Calculated properties

## an O vacancy with added F near the interface of orthorhombic Hf0.5Zr0.5O2(100) on amorphous SiO2, 1.9 Å into the amorphous SiO2 from interface 1
r2SCAN meta-GGA results
remark: one site in one model; the same calculation in HSE06 missed its lab check
ε(+1/-1) − E_VBM (orthorhombic Hf0.5Zr0.5O2): 2.50 eV